First-principles data

Ga4MgO7 in #15
functional: DFT-r2SCAN
phonon frequency ω of the mode with the highest Raman intensity: 587 cm^-1
area percentage of the strongest Raman peak: 22
Raman scattering efficiency S of the strongest mode: 39 ×10⁻⁹ per cm per sr
spectrally integrated Raman efficiency (all bands): 170 ×10⁻⁹ per cm per sr
Tr(ε_∞)/3: 3.22